Simulation summary

At the rev-vdW-DF2 level, the P(C) defect in orthorhombic NaCN4H3O [Pmma] (1 out of 4) shows a ΔE_sub of 1.97 eV.